Calculated properties

r²SCAN with HSE06's shift predicts that amorphous Ge–Sb–S (43 at.% Ge, 7 at.% Sb and 50 at.% S) (remark: a learned potential made the glass; this method failed a lab check: Tauc gap, between like materials) has a theoretical Tauc optical gap of 0.974 eV.
r2SCAN meta-GGA predicts that amorphous Al₀.₃₈Hf₀.₃₈Ta₀.₂₄Ox (remark: a learned potential made the glass) has a DC dielectric constant of 15.8.
r2SCAN meta-GGA gives amorphous Zn₀.₅₆In₀.₂₈Sn₀.₁₁Al₀.₀₅Ox (remark: a learned potential made the glass) a DC dielectric constant of 14.8.
r2SCAN meta-GGA predicts that amorphous Zn₀.₅₆Ge₀.₃Sn₀.₁₄Ox (remark: a learned potential made the glass) has a DC dielectric constant of 12.3.